DFT results

formula	space group	case	method	remark	result
monoclinic HfO2	P21/c	N on O's site next to Ta on Hf's site, on the O site with 3 Hf neighbours at a mean 2.08 Å, net spin 1 μB at charge +3 and 0 μB at charge +2, in a metastable form at charge +2	DFT (r2SCAN)	one charge is never the lowest (negative U); the pair isn't bound at some charges; such energies were too low in their lab check	E_em for electron capture at q = +3 (vertical, if radiative) 2.37 eV
4H-CSi	-	vacancy–F defect pair (v_Si–Fᵢ), quasi-cubic Si site, spin moment 2 μB in charge state -1 and 1 μB in charge state -2	DFT (r2SCAN)	the spin is unsure; such energies were too low in their lab check	E_em for electron capture at q = -1 (vertical, if radiative) 0.12 eV; vertical photoionization energy for electron emission from charge state -2 0.75 eV; vertical photoluminescence energy for hole capture at charge -2 1.85 eV; vertical photoionization energy for hole emission from charge state -1 2.49 eV
quartz (O₂Si)	P3₂21, #154	Zr–Li defect pair (Zr_Si–Liᵢ), net spin moment: 0 μB for charge +1, 1 μB for charge 0	DD-r2SCAN	such values missed their lab check	E_em for electron capture at q = +1 (vertical, if radiative) 1.48 eV; vertical photoionization energy for electron emission from charge state 0 4.24 eV; vertical photoluminescence energy for hole capture at charge 0 6.34 eV; vertical photoionization energy for hole emission from charge state +1 9.10 eV